Relaxed structures from a DFT study of a vacancy of P next to interstitial H in GaP (F-43m)

They can include metastable forms, forms that only their symmetry keeps from distorting, and reference structures, such as a clean host or a free molecule. Many lattices were held, and may come from another functional. Learned potentials proposed many of the starting structures, and made any amorphous part.

A supercell with the defect (108 Ga, 1 H and 107 P atoms, charge +2), relaxed in r2SCAN:
216
Lattice="0 0 16.3558 0 16.3559 0 -16.3559 0 0" pbc="T T T"
Ga -5.458 0.001 0.005
Ga -13.628 2.733 0
Ga -8.177 2.727 0.002
Ga -2.729 2.728 0
Ga -10.903 5.447 0.005
Ga -5.451 5.452 -0.001
Ga -0.002 5.453 -0.001
Ga -8.176 8.176 0.001
Ga -5.451 10.902 0
Ga -8.171 13.631 0.001
P -14.994 1.368 1.359
P -9.542 1.362 1.365
P -4.092 1.365 1.362
P -12.264 4.08 1.371
P -6.815 4.089 1.362
P -1.364 4.09 1.362
P -14.993 6.814 1.361
P -9.539 6.813 1.363
P -4.089 6.815 1.362
P -12.258 9.532 1.354
P -6.815 9.54 1.363
P -1.363 9.541 1.36
P -14.993 12.268 1.356
P -9.537 12.266 1.36
P -4.09 12.268 1.361
P -12.265 14.995 1.352
P -6.825 14.995 1.373
P -1.373 15.003 1.353
Ga -13.604 0.024 2.7
Ga -8.188 0.006 2.736
Ga -2.734 0.003 2.723
Ga -10.898 2.718 2.734
Ga -5.455 2.727 2.724
Ga 0.001 2.731 2.721
Ga -13.628 5.452 2.719
Ga -8.177 5.45 2.724
Ga -2.728 5.451 2.723
Ga -10.901 8.171 2.724
Ga -5.453 8.176 2.724
Ga -0.006 8.173 2.718
Ga -13.642 10.876 2.694
Ga -8.174 10.905 2.722
Ga -2.732 10.898 2.719
Ga -5.452 13.631 2.72
Ga -0.029 13.619 2.693
Ga -10.882 13.655 2.701
P -12.259 1.343 4.109
P -6.818 1.362 4.089
P -1.366 1.369 4.083
P -14.995 4.093 4.084
P -9.541 4.087 4.089
P -4.092 4.089 4.087
P -12.266 6.811 4.084
P -6.815 6.813 4.087
P -1.364 6.815 4.086
P -14.992 9.537 4.086
P -9.536 9.539 4.085
P -4.09 9.54 4.087
P -12.228 12.248 4.063
P -6.812 12.266 4.086
P -1.367 12.269 4.085
P -15.012 15.033 4.06
P -9.563 15 4.112
P -4.093 14.995 4.084
Ga -13.867 13.395 5.19
Ga -5.448 0.006 5.445
Ga -8.187 2.717 5.445
Ga -2.733 2.729 5.449
Ga -13.605 2.752 5.428
Ga -10.898 5.457 5.446
Ga -0.001 5.456 5.447
Ga -13.636 8.16 5.441
Ga -8.176 8.171 5.45
Ga -2.731 8.173 5.446
Ga -5.449 10.904 5.448
Ga -0.024 10.88 5.433
Ga -2.744 13.624 5.441
Ga -8.152 13.655 5.43
Ga -5.457 5.447 5.45
Ga -10.912 10.86 5.46
Ga -10.959 16.304 5.503
Ga -0.044 16.349 5.458
H -11.91 15.363 6.442
P -9.563 1.341 6.807
P -15.013 1.391 6.775
P -4.093 1.368 6.813
P -12.265 4.1 6.812
P -6.824 4.079 6.812
P -1.373 4.099 6.805
P -14.995 6.813 6.814
P -9.536 6.811 6.814
P -4.092 6.813 6.813
P -12.265 9.511 6.814
P -6.805 9.531 6.806
P -1.367 9.537 6.82
P -9.513 12.246 6.776
P -15 12.26 6.844
P -4.09 12.264 6.814
P -6.803 14.995 6.814
P -1.391 14.995 6.813
Ga -8.153 0.023 8.152
Ga -2.744 0.011 8.184
Ga -5.452 2.732 8.176
Ga -10.881 2.752 8.152
Ga -0.029 2.759 8.189
Ga -13.629 5.458 8.177
Ga -8.171 5.451 8.177
Ga -2.731 5.457 8.181
Ga -10.893 8.159 8.185
Ga -5.446 8.173 8.182
Ga 0 8.174 8.178
Ga -13.618 10.862 8.166
Ga -8.144 10.874 8.191
Ga -2.729 10.903 8.178
Ga -5.445 13.63 8.178
Ga -0.042 13.643 8.167
Ga -13.867 0.263 8.414
Ga -10.634 13.384 8.424
P -6.812 1.366 9.542
P -1.367 1.367 9.539
P -14.993 4.096 9.54
P -9.537 4.092 9.541
P -4.09 4.091 9.54
P -12.266 6.813 9.543
P -6.813 6.814 9.54
P -1.363 6.817 9.54
P -14.993 9.541 9.542
P -9.536 9.535 9.541
P -4.086 9.541 9.541
P -6.807 12.266 9.541
P -1.363 12.267 9.541
P -15 14.965 9.55
P -4.091 14.993 9.543
P -12.227 1.39 9.56
P -12.294 12.255 9.553
P -9.512 15.032 9.561
Ga -5.449 0.004 10.904
Ga -0.024 0.02 10.928
Ga -8.174 2.73 10.903
Ga -2.732 2.733 10.909
Ga -13.642 2.759 10.931
Ga -10.899 5.455 10.904
Ga -5.451 5.452 10.906
Ga -0.005 5.458 10.909
Ga -13.629 8.174 10.905
Ga -8.169 8.171 10.91
Ga -2.726 8.178 10.906
Ga -10.884 10.876 10.931
Ga -5.445 10.898 10.91
Ga -0.001 10.903 10.904
Ga -13.617 13.642 10.948
Ga -8.144 13.616 10.933
Ga -2.73 13.63 10.904
Ga -10.911 16.348 10.948
P -14.991 1.367 12.271
P -9.536 1.367 12.269
P -4.09 1.365 12.267
P -12.257 4.098 12.275
P -6.815 4.089 12.267
P -1.363 4.091 12.267
P -14.993 6.817 12.267
P -9.539 6.814 12.268
P -4.088 6.816 12.266
P -12.271 9.535 12.273
P -6.812 9.54 12.267
P -1.361 9.543 12.265
P -14.993 12.266 12.267
P -9.537 12.267 12.272
P -4.086 12.267 12.267
P -12.264 14.994 12.297
P -6.805 15.001 12.276
P -1.367 14.988 12.271
Ga -13.636 0.011 13.647
Ga -8.176 0.002 13.637
Ga -2.731 0.006 13.634
Ga -10.901 2.728 13.637
Ga -5.453 2.728 13.632
Ga -0.006 2.734 13.635
Ga -13.633 5.457 13.634
Ga -8.176 5.451 13.632
Ga -2.728 5.454 13.632
Ga -10.898 8.172 13.635
Ga -5.45 8.176 13.632
Ga -0.002 8.178 13.63
Ga -13.629 10.903 13.634
Ga -8.169 10.897 13.636
Ga -2.726 10.902 13.63
Ga -10.892 13.622 13.648
Ga -5.446 13.626 13.635
Ga -0.001 13.63 13.634
P -12.265 1.368 14.996
P -6.815 1.365 14.995
P -1.364 1.365 14.993
P -14.992 4.091 14.993
P -9.539 4.089 14.995
P -4.089 4.09 14.992
P -12.264 6.812 14.996
P -6.814 6.815 14.993
P -1.363 6.816 14.992
P -14.992 9.541 14.991
P -9.539 9.54 14.994
P -4.088 9.541 14.992
P -12.266 12.264 14.995
P -6.813 12.267 14.994
P -1.363 12.267 14.991
P -14.996 14.993 14.994
P -9.536 14.994 14.997
P -4.092 14.995 14.995
Ga -0.005 10.899 16.35
Ga -13.629 13.631 16.349
Ga -10.898 0.006 16.351
Ga -0.001 0.005 16.352
Ga -13.633 8.173 16.35
Ga -2.728 8.176 16.354
Ga -10.9 10.904 16.353
Ga -2.731 13.627 16.35
